Computed values

At the r2SCAN meta-GGA level, Y4In3Ga [No. 25] (remark: metallic, and in good metals electrons carry most of the heat) shows a ratio of bulk to shear moduli (K/G) of 1.72, a longitudinal acoustic velocity of 4.39 km/s, a transverse speed of sound of 2.51 km/s, a Debye sound velocity v_D of 2.79 km/s, a Debye temperature T_D of 276 K and a lower limit of lattice thermal conductivity of 0.58 W/(m·K). According to r2SCAN+rVV10, NH4VO2(HPO4) [No. 29] has a ratio of bulk to shear moduli (K/G) of 2.23, a longitudinal acoustic velocity of 4.96 km/s, a transverse speed of sound of 2.63 km/s, a Debye sound velocity v_D of 2.94 km/s, a Debye temperature T_D of 414 K and a lower limit of lattice thermal conductivity of 1.3 W/(m·K). According to r2SCAN+U, cobalt(III) phosphate [No. 63] has a ratio of bulk to shear moduli (K/G) of 1.41, a longitudinal acoustic velocity of 7.05 km/s, a transverse speed of sound of 4.25 km/s, a Debye sound velocity v_D of 4.70 km/s, a Debye temperature T_D of 637 K and a lower limit of lattice thermal conductivity of 1.8 W/(m·K). According to r2SCAN meta-GGA, InRhTeO6 [No. 163] has a ratio of bulk to shear moduli (K/G) of 2.11, a longitudinal acoustic velocity of 6.42 km/s, a transverse speed of sound of 3.46 km/s, a Debye sound velocity v_D of 3.86 km/s, a Debye temperature T_D of 506 K and a lower limit of lattice thermal conductivity of 1.4 W/(m·K). According to r2SCAN meta-GGA, MgRuBi [P4/nmm] (remark: metallic, and in good metals electrons carry most of the heat) has a ratio of bulk to shear moduli (K/G) of 2.13, a longitudinal acoustic velocity of 3.79 km/s, a transverse speed of sound of 2.04 km/s, a Debye sound velocity v_D of 2.27 km/s, a Debye temperature T_D of 246 K and a lower limit of lattice thermal conductivity of 0.58 W/(m·K). At the r2SCAN meta-GGA level, Ba4InTaO8 [No. 65] shows a ratio of bulk to shear moduli (K/G) of 2.09, a longitudinal acoustic velocity of 5.10 km/s, a transverse speed of sound of 2.76 km/s, a Debye sound velocity v_D of 3.08 km/s, a Debye temperature T_D of 360 K and a lower limit of lattice thermal conductivity of 0.91 W/(m·K). According to r2SCAN meta-GGA, Hf3Co2Ru [No. 123] (remark: metallic, and in good metals electrons carry most of the heat) has a ratio of bulk to shear moduli (K/G) of 1.86, a longitudinal acoustic velocity of 4.75 km/s, a transverse speed of sound of 2.66 km/s, a Debye sound velocity v_D of 2.96 km/s, a Debye temperature T_D of 347 K and a lower limit of lattice thermal conductivity of 0.87 W/(m·K). According to r2SCAN meta-GGA, La2MnN3 [No. 71] has a ratio of bulk to shear moduli (K/G) of 1.79, a longitudinal acoustic velocity of 6.17 km/s, a transverse speed of sound of 3.49 km/s, a Debye sound velocity v_D of 3.88 km/s, a Debye temperature T_D of 466 K and a lower limit of lattice thermal conductivity of 1.2 W/(m·K). At the r2SCAN meta-GGA level, LaNiCu2 [No. 2] (remark: metallic, and in good metals electrons carry most of the heat) shows a ratio of bulk to shear moduli (K/G) of 3.35, a longitudinal acoustic velocity of 4.03 km/s, a transverse speed of sound of 1.86 km/s, a Debye sound velocity v_D of 2.10 km/s, a Debye temperature T_D of 243 K and a lower limit of lattice thermal conductivity of 0.65 W/(m·K). At the r2SCAN meta-GGA level, MnPt2 [No. 63] (remark: metallic, and in good metals electrons carry most of the heat) shows a ratio of bulk to shear moduli (K/G) of 2.52, a longitudinal acoustic velocity of 4.33 km/s, a transverse speed of sound of 2.20 km/s, a Debye sound velocity v_D of 2.47 km/s, a Debye temperature T_D of 298 K and a lower limit of lattice thermal conductivity of 0.80 W/(m·K). At the r2SCAN+rVV10 level, Ba3Ge2P4 [No. 15] shows a ratio of bulk to shear moduli (K/G) of 1.70, a longitudinal acoustic velocity of 4.32 km/s, a transverse speed of sound of 2.48 km/s, a Debye sound velocity v_D of 2.75 km/s, a Debye temperature T_D of 266 K and a lower limit of lattice thermal conductivity of 0.55 W/(m·K). At the r2SCAN meta-GGA level, Mg3Ru2Ga3 [No. 189] (remark: metallic, and in good metals electrons carry most of the heat) shows a ratio of bulk to shear moduli (K/G) of 3.10, a longitudinal acoustic velocity of 4.95 km/s, a transverse speed of sound of 2.35 km/s, a Debye sound velocity v_D of 2.64 km/s, a Debye temperature T_D of 310 K and a lower limit of lattice thermal conductivity of 0.83 W/(m·K).